Calculated properties

B2GP-PLYP-D3(BJ)//ωB97X-D3(BJ) gives the gas-phase dissociative ionization e⁻ + GeMeCl3 → GeCl3⁺ + CH3 + 2 e⁻ (remark: not checked against measurements) a thermodynamic threshold energy at 0 K of 11.79 eV.
HSE06 on r2SCAN geometries gives In2O3 (cubic, Ia-3) with a substitutional La content of 9.5×10²⁰/cm³ (3.12% of In lattice sites) (r2SCAN cell dimensions of the dopant-free crystal, periodic neutral dopants on 6-coordinate sites with O ligands, local point group 2, spin-orbit effects excluded) (remark: not checked against measurements; another form is close in energy, and other methods may prefer it) a conduction band velocity normalized to the undoped band's at the level one electron per dopant would reach (corrected for the dopant array's band folding) of 0.99, a Bloch character of the unfolded conduction band at the filling level for one electron per dopant atom of 96 %, a proportion of conduction-band wavefunction weight on La sites at E_F assuming one electron per dopant of 0.3 % and a host CB weight on the substitution site before doping (at E_F for one electron per dopant) of 1.6 %.
optB88-vdW//rev-vdW-DF2 gives NiH(tmeda)Cl adsorbed on Ni(111) (tmeda: tetramethylethylenediamine) (remark: the same calculation in rev-vdW-DF2 missed its lab check; some starts fell apart, so it may be short-lived) an E_f [Ni(s)/CH4(g)/NH3(g)/HCl(g)/H2(g) references] of 2.37 eV.
rev-vdW-DF2//r2SCAN+rVV10 predicts that the reaction Ga(tfac)2* + Htfac(g) → Ga(tfac)3* + H* (on O) (tfac = trifluoroacetylacetonate) at a top Ga atom (originally bonded to 3 O) on clean β-Ga2O3(010) (A = 1.37 nm² per surface cell) (remark: not checked against measurements; a state may be metastable; crowded by its periodic images; the surface is metastable, as it has a lower form) has a ligand-uptake reaction energy of -1.73 eV.
r2SCAN+rVV10 gives the reaction Zn(CH3)2(g) → ZnCH3* + CH3* (dissociative adsorption) at the two atoms of one dimer (bare As and bare As) on bare GaAs(001)-β2(2×4) (top dimer, 2.55 nm² surface cell) a ΔZPE‡ (transition state minus adsorbed state) of -0.02 eV, a ZPE(TS) − ZPE(separated reactants) of 0.01 eV, a ΔZPE_ads before reaction of 0.02 eV and a ΔZPE of reaction (separated reactants → product) of 0.06 eV.
rev-vdW-DF2 gives F on Se's site beside a vacancy of Se across the layer in free-standing monolayer 2H-WSe2 a favoured charge state q for E_F in the middle of the gap of 0.00 e.
ωB97M-V//ωB97X-D3(BJ) predicts that the removal of one oxygen atom from an isolated IrO2H2 molecule to leave Ir(O)H2 (remark: not checked against measurements) has a BDE at 0 K of 4.55 eV.
r2SCAN+rVV10 predicts that a Mo atom (bonded to 2 O and 2 Cl, and to 2 Mo of the surface) of intact adsorbed MoO2Cl2 on pristine molybdenum (110) substrate (θ = 0.89 nm⁻²) (remark: partly dissociated, with a bond stretched by over 18%; at best metastable, as a reacted form is lower) has a length of the shortest molybdenum–oxygen bond of 1.93 Å, a longest Mo–O bond length of 2.07 Å, a length of the shortest molybdenum–chlorine bond of 2.71 Å, a longest Mo–Cl bond length of 2.85 Å, a shortest bond length Mo-Mo (to the surface) of 2.39 Å and a longest bond length Mo-Mo (to the surface) of 2.50 Å.
ωB97M-V//ωB97X-D3(BJ) gives gaseous CH3NHC(CH3)NCH2 (remark: not checked against measurements) an electron affinity (adiabatic) of 0.06 eV.
rev-vdW-DF2//r2SCAN+rVV10 gives the etch step (*Ge)(*GeH)2GeH + HCl(g) → (*Ge)(*GeH)2GeCl + H2(g) (HCl replacing H) on (110)-oriented germanium in which every top surface atom carries one H atom (1.36 nm² slab model) (remark: not checked against measurements) an initial-state adsorption energy E_ad (negative for binding) of -0.16 eV and an E_rxn (non-interacting products minus non-interacting reactants) of -0.76 eV.
transition-state theory on HSE06-D3(BJ)//r2SCAN+rVV10 with a CCSD(T) cluster correction gives the reaction O-H* + InCl3 → O-InCl2* + HCl (first ligand exchange) on SiO2(101) (α-cristobalite, 4.9 single silanols/nm²) (lateral cell size 1.63 nm²) (remark: r2SCAN+rVV10 missed its lab check on barriers; the products lie above the transition state) a log10 of the first-order rate constant in s⁻¹ for barrier crossing from the adsorbed state at 100 °C of 3.0, a log10 of the first-order rate constant in s⁻¹ for barrier crossing from the adsorbed state at 200 °C of 4.9, a log10 of the first-order rate constant in s⁻¹ for barrier crossing from the adsorbed state at 300 °C of 6.1 and a log10 of the first-order rate constant in s⁻¹ for barrier crossing from the adsorbed state at 400 °C of 7.0.
rev-vdW-DF2 on r2SCAN+rVV10 geometries predicts that the reaction Si-O + NH3 → Si-NH2 + H-O of one molecule with one Si-O bond in Si32C16O48H32 model of organosilicate glass (SiCOH) in which one bridge in four is CH2 (representative scissile bond of 1.64 Å, attacked Si center bearing 2 O and 2 C, departing O 2-fold coordinated by Si with a bond angle of 131°) (remark: barely checked against measurements; the glass is a bond-switching model; probably about 0.2 eV too low, to judge by coupled cluster on molecules) has a transition-state energy relative to the gas-phase molecule and pristine glass of 1.95 eV and an activation energy relative to the molecule's lowest-energy state next to the bond of 2.16 eV.
r2SCAN+rVV10 gives a free-standing (011) film of 8 cation layers cut from non-polar orthorhombic (Pbcn) HfO2 (indexed on a 4.9 × 5.7 × 5.2 Å cell, bare) (remark: not checked against measurements) a tensile (+) or compressive (−) surface stress along the cell's 4.90 Å axis of -2.68 N/m, a surface stress component perpendicular to the 4.90 Å axis (positive in tension) of -0.92 N/m and a magnitude of the surface shear stress along the 4.90 Å cell edge of 0.00 N/m.
optB88-vdW//rev-vdW-DF2 gives WO(C2H5)Cl3_ads on tungsten (110) (remark: the same calculation in rev-vdW-DF2 missed its lab check; some starts fell apart, so it may be short-lived) an E_f [W(s)/CH4(g)/HCl(g)/H2O(g)/H2(g) references] of -4.11 eV.
rev-vdW-DF2 gives O adatom layer on the (10-11) face of ruthenium (lateral cell area: 0.93 nm²) (remark: the surface itself rearranges; a forced packing, past saturation) an adsorbate formation energy averaged over the layer, 16.2 nm⁻², with the chemical potential set by O2(g) of -1.99 eV.
transition-state theory on optB88-vdW//r2SCAN+rVV10 gives the reaction [CH3O]* + Mo(NtBu)2(NMe2)2 → NMe2* + [CH3O]Mo(NtBu)2(NMe2) (Mo(NtBu)2(NMe2)2 = bis(tert-butylimido)bis(dimethylamido)molybdenum) at a full inhibitor layer of trimethoxy(propyl)silane (bound by Si(nPr)(OMe)3 → SiC5H13O2* + CH3O*; 1.7 per nm²), less one molecule per cell, on clean TiN(100) (at a gas pressure of 10 Pa, in a 1.78 nm² simulation cell) (remark: not checked against measurements; from a constrained structure, not a true saddle; the constraint may raise the top; the products lie above the transition state; with estimated vibrations) an Arrhenius activation energy at 250 °C, relative to the adsorbed state of 0.79 eV, a log k (base 10, k in s⁻¹) for the surface reaction from the adsorbed state at 250 °C of 5.5 and a log10 of the reactive sticking coefficient at 250 °C of -9.9.